{"formula": "Nb3Mo5", "sg": "Im-3m", "case": "neutral V_Mo (next to 2 Mo and 6 Nb), 32-atom cell, Nb-rich", "xc": "DFT-HSE06", "remark": "doubtful: it includes the strain energy of another functional's geometry", "defect formation energy [eV]": 3.52}
{"formula": "PdInPb", "sg": "Ima2", "xc": "PBEsol+DMFT", "long-time d-shell moment in the paramagnet (maximum over sites) [μ_B]": 0.016, "max. instantaneous d moment [μ_B]": 0.684, "quasiparticle mass renormalization": 1.007}
{"formula": "Al5P4Sb", "sg": "R3m", "xc": "DFT-r2SCAN", "cell length a [Å]": 3.966, "unit cell dimension c [Å]": 48.78}
{"formula": "La4PtNi2Pd", "sg": "Pmm2", "xc": "PET-OMat-S (machine-learned potential)", "formation enthalpy [eV/atom]": -0.65}
{"formula": "ScCo2ZnGe2", "sg": "P-3m1", "case": "(11-20) surface, 4.0 Å film", "xc": "DFT-HSE06", "remark": "doubtful: it includes the strain energy of another functional's geometry", "specific surface energy [J m-2]": 1.57}
{"formula": "Sc6Se2S3", "sg": "C2/m", "case": "Cl_S (site 2 of 2), 1 in 9", "xc": "DFT-HSE06", "DOS near EF (about ±0.4 eV) [states/eV per atom]": 0.438}
{"formula": "Ca3UO6", "sg": "R-3", "case": "neutral H interstitial, 40-atom cell", "xc": "PBEsol+SOC", "remark": "doubtful: the moment doesn't fit the electron count, so bands are partly filled on this k-mesh", "total magnetic moment per cell [μ_B]": 0.766, "maximum local spin moment [μ_B]": 0.383, "maximum magnitude of the site-projected orbital moment [μ_B]": 0.286}
{"formula": "V4AuC3", "sg": "P63/mmc", "xc": "DFT (LDA)", "DOS near EF (about ±0.4 eV) [states/eV per atom]": 0.594}
{"formula": "Ta4Rh5In", "sg": "P4/mmm", "case": "(101) surface, 8.5 Å film", "xc": "DFT-HSE06", "work function φ [eV]": 4.05}
{"formula": "CaPdAuAg", "sg": "I-4m2", "case": "Cd substituting for Au, 1 in 8", "xc": "DFT-HSE06", "remark": "doubtful: it includes the strain energy of another functional's geometry", "ΔE_sub [eV]": 0.47}
{"formula": "Rb2TiBr2Cl4", "sg": "I4/mmm", "xc": "DFT-r2SCAN", "compression modulus [GPa]": 15}
{"formula": "GeCu2O4", "sg": "Fddd", "case": "P_Ge, 1 in 4", "xc": "BEEF-vdW", "remark": "not the ground state", "DOS near EF (about ±0.4 eV) [states/eV per atom]": 0.226, "spin polarization ratio near the Fermi energy [%]": -55.67, "total magnetic moment per cell [μ_B]": 6.986, "maximum local spin moment [μ_B]": 0.557}
{"formula": "perovskite LiNiH3", "case": "F_H, 1 in 24", "xc": "DFT-HSE06", "DOS near EF (about ±0.4 eV) [states/eV per atom]": 0.126}
{"formula": "L-Mg2NF(001) surface", "case": "7.5 Å film", "xc": "WC", "E_vac − E_VBM [eV]": 4.02}
{"formula": "TiCoAl(10-10) surface", "sg": "P63/mmc", "case": "10.8 Å film", "xc": "vdW-DF2", "work function φ [eV]": 3.25}
{"formula": "Ru5Rh", "sg": "P-6m2", "case": "(11-20) surface, 4.0 Å film", "xc": "DFT-r2SCAN", "avg. NN distance rNN [Å]": 2.460, "extent of the slab's atomic coordinates along the surface normal [Å]": 2.491, "minimum atomic pair distance r_min [Å]": 2.420}
{"formula": "Ca3Mg3In8", "sg": "C2/m", "case": "neutral Ca_i, 28-atom cell, from the pure elements", "xc": "PET-MAD-S 1.6 (machine-learned potential)", "defect formation energy [eV]": 1.57}
{"formula": "AlB2-type yttrium diboride", "xc": "DFT-r2SCAN", "DOS near EF (about ±0.4 eV) [states/eV per atom]": 0.288}
{"formula": "Pb6S2SeTe3", "sg": "C2/m", "xc": "DFT-HSE06", "theoretical maximum bandgap in the neighbourhood of the Fermi energy [eV]": 1.012, "theoretical electronic gap between occupied and empty levels [eV]": 1.012}
{"formula": "Ga6As5Sb", "sg": "Cm", "xc": "SOGGA", "remark": "doubtful: it includes the strain energy of another functional's geometry", "formation enthalpy [eV/atom]": -0.11}
{"formula": "HfSnSSe3", "sg": "Pm", "case": "freestanding sheet, 2 layers", "xc": "DFT (LDA)", "theoretical bandgap energy [eV]": 0.00}
{"formula": "Mg2Co2Ge", "sg": "C2/m", "case": "As_Ge, 1 in 6", "xc": "MS-PBEl", "remark": "doubtful: it includes the strain energy of another functional's geometry", "ΔE_sub [eV]": -0.03}
{"formula": "K4NaAt5", "sg": "R-3m", "case": "neutral V_At (site 2 of 3), 30-atom cell, from the pure elements", "xc": "DFT-r2SCAN", "defect formation energy [eV]": 3.83}
{"formula": "Au4Sn2Bi3", "sg": "C2/m", "xc": "DFT-PBEsol", "formation enthalpy [eV/atom]": -0.07}
{"formula": "tantalum(III) nitride (TaN)", "sg": "P-62m", "case": "Zn_Ta (6-fold site), 1 in 18", "xc": "DFT-PBEsol", "DOS near EF (about ±0.4 eV) [states/eV per atom]": 0.157}
{"formula": "MgCd2SSe2", "sg": "Cmc21", "xc": "DFT-r2SCAN", "theoretical bandgap energy [eV]": 1.98}
{"formula": "Hf2Co2Zn", "sg": "Immm", "xc": "DFT (LDA)", "DOS near EF (about ±0.2 eV) [states/eV per atom]": 0.868}
{"formula": "NbVO5(100) surface", "sg": "P4/nmm", "case": "10.2 Å film", "xc": "DFT-HSE06", "theoretical bandgap energy [eV]": 3.33}
{"formula": "full-Heusler TiRu2Ge", "xc": "PET-OMAD-S (machine-learned potential)", "volume per atom [Å³/atom]": 13.5}
{"formula": "Y2Cr2C3", "sg": "C2/m", "case": "(010) surface, 8.4 Å film", "xc": "DFT-HSE06", "theoretical bandgap energy [eV]": 0.00}
{"formula": "α-sodium tetrathioantimonate", "case": "neutral H_i, 32-atom cell", "xc": "DD-r²SCANH", "theoretical maximum bandgap in the neighbourhood of the Fermi energy [eV]": 1.901, "theoretical electronic gap between occupied and empty levels [eV]": 1.901, "total magnetic moment per cell [μ_B]": 1, "maximum local spin moment [μ_B]": 0.215}
{"formula": "AuAgCuIn(11-20) surface", "sg": "P3m1", "case": "7.5 Å film", "xc": "r²SCAN+SOC", "work function φ [eV]": 4.36}